crystal, system, functional, remark, result
the (20-27)[1-210] symmetric tilt grain boundary in hcp Ru, -, r2SCAN + Landauer transport, this method missed its lab check; a lower structure may exist; may not be converged, RA 0.492 fΩ m²; mean electron reflectance 46.4 %; Landauer conductance per unit area 0.9433 ×10¹⁵ S/m²
fcc Ir(001) junction with an Cl areal density of 6.8 × 10¹⁸ m⁻² between the two Ir leads, "from bottom to top, no twist between close-packed directions", r2SCAN + Landauer transport, this method missed its lab check on sharp joins of pure metals; an idealized interface; a lower structure may exist, RA 1.30 fΩ m²; mean electron reflectance 72.4 %; Landauer conductance per unit area 0.5578 ×10¹⁵ S/m²
C54 TiSi2(001) / rock-salt TiN(001) junction, "order: bottom to top, matched surface cells: 7:15, maximum strain: 1.5%, rotation of close-packed rows from the preceding crystal's: 2°, axis convention: a < b < c", PBEsol + Landauer transport, the same calculation in r2SCAN missed its lab check on sharp joins of pure metals; an idealized interface; a lower structure may exist, RA 2.08 fΩ m²; average electron reflection probability R from the lower TiSi2 side 45.7 %; mean electron reflection probability for incidence from the upper TiN 74.1 %; Landauer conductance per unit area 0.2886 ×10¹⁵ S/m²
Σ17 (410)[001] symmetric tilt grain boundary in rock-salt TaC, -, LAK + Landauer transport, the same calculation in r2SCAN missed its lab check on pure metals' clean boundaries, RA 4.04 fΩ m²; mean electron reflectance 80.1 %; Landauer conductance per unit area 0.1982 ×10¹⁵ S/m²
the Σ19 (331)[1-10] symmetric tilt grain boundary in fcc Ag, -, LAK + Landauer transport, the same calculation in r2SCAN missed its lab check, RA 0.226 fΩ m²; mean electron reflectance 16.8 %; Landauer conductance per unit area 0.7449 ×10¹⁵ S/m²
(110)-oriented all-bcc W/Mo/W sandwich with a spacer of 4 Mo monolayers, "bottom layer first, strain at most 0.4%, close-packed rows parallel", PBEsol+SOC + Landauer transport, the same calculation in r2SCAN missed its lab check on sharp joins of pure metals; an idealized interface, RA 0.247 fΩ m²; mean electron reflectance 15.6 %; Landauer conductance per unit area 0.6286 ×10¹⁵ S/m²
Σ5 (430)/(100)[001] asymmetric tilt grain boundary in bcc W, -, PBEsol+SOC + Landauer transport, the same calculation in r2SCAN missed its lab check, "RA 1.55 fΩ m²; average electron reflection coefficient, incident from the (430) grain 53.6 %; average electron reflection coefficient, incident from the (100) grain 56.4 %; Landauer conductance per unit area 0.3554 ×10¹⁵ S/m²"
Σ25 (430)[001] symmetric tilt grain boundary in CsCl-type RuAl, -, r2SCAN + Landauer transport, this method missed its lab check on pure metals' clean boundaries; may depend on the cell's size, RA 0.849 fΩ m²; mean electron reflectance 53.5 %; Landauer conductance per unit area 0.6309 ×10¹⁵ S/m²
asymmetric 32° (-3 -2 3)/(-1 -3 8) GB in θ-phase CuAl2, -, LAK + Landauer transport, the same calculation in r2SCAN missed its lab check on pure metals' clean boundaries, "RA 1.01 fΩ m²; average electron reflection coefficient, incident from the (-3 -2 3) grain 47.7 %; average electron reflection coefficient, incident from the (-1 -3 8) grain 52.3 %; Landauer conductance per unit area 0.4957 ×10¹⁵ S/m²"
the fcc Ir(111) / 4 atomic planes of hcp Ti(0001) / fcc Ir(111) junction, "listed from the bottom up, matched at 16:13:16 surface cells, strained by up to 1.8%, each crystal's close-packed rows turned from the last one's by 14° then 14°, the two leads twinned", LAK + Landauer transport, the same calculation in r2SCAN missed its lab check on sharp joins of pure metals; an idealized interface, RA 2.78 fΩ m²; mean electron reflectance 83.9 %; Landauer conductance per unit area 0.3014 ×10¹⁵ S/m²
RuAl(110)/TaN(111)/RuAl(110) sandwich with CsCl-type RuAl and 11 atomic planes of Ta-terminated rock-salt TaN, "stacking sequence from the bottom, 8:12:8 surface-cell match, coherency strain at most 3%, relative azimuthal rotation of close-packed rows between neighbours 7° then 7°", r2SCAN + Landauer transport, this method missed its lab check on sharp joins of pure metals; an idealized interface; a layer is distorted or partly rebuilt; it has moments that may be an artifact, RA 4.48 fΩ m²; mean electron reflectance 85.9 %; Landauer conductance per unit area 0.1915 ×10¹⁵ S/m²
Σ33 (225)[1-10] symmetric tilt grain boundary in bcc Ta, -, PBEsol + Landauer transport, the same calculation in r2SCAN missed its lab check; may depend on the cell's size, RA 0.649 fΩ m²; mean electron reflectance 53.6 %; Landauer conductance per unit area 0.8263 ×10¹⁵ S/m²
asymmetric Σ3 [1-10] tilt grain boundary with (55-7)/(-1-13) boundary planes in fcc Cu, -, LAK + Landauer transport, the same calculation in r2SCAN missed its lab check, "RA 0.119 fΩ m²; average electron reflection coefficient, incident from the (55-7) grain 11.2 %; average electron reflection coefficient, incident from the (-1-13) grain 12.5 %; Landauer conductance per unit area 0.9908 ×10¹⁵ S/m²"
structure with 4 atomic layers of bcc tantalum (110) sandwiched between fcc aluminum (111) leads, "layers given from bottom to top, coincidence supercell of 6:5:6 surface cells, strain ≤ 3.1%, close-packed directions rotated by 19° then 19° from one crystal to the next, leads in twin orientation", LAK + Landauer transport, the same calculation in r2SCAN missed its lab check on sharp joins of pure metals; an idealized interface, RA 1.94 fΩ m²; mean electron reflectance 73.0 %; Landauer conductance per unit area 0.3766 ×10¹⁵ S/m²
asymmetric 51.7° grain boundary (6 -8 5)/(2 0 -1) (Σ25) in fcc Rh, -, LAK + Landauer transport, the same calculation in r2SCAN missed its lab check, "RA 0.420 fΩ m²; average electron reflection coefficient, incident from the (6 -8 5) grain 48.1 %; average electron reflection coefficient, incident from the (2 0 -1) grain 50.5 %; Landauer conductance per unit area 1.173 ×10¹⁵ S/m²"
the Σ57 (445)[1-10] symmetric tilt grain boundary in bcc Mo, -, r2SCAN + Landauer transport, this method missed its lab check; may not be converged, RA 0.732 fΩ m²; mean electron reflectance 47.0 %; Landauer conductance per unit area 0.6413 ×10¹⁵ S/m²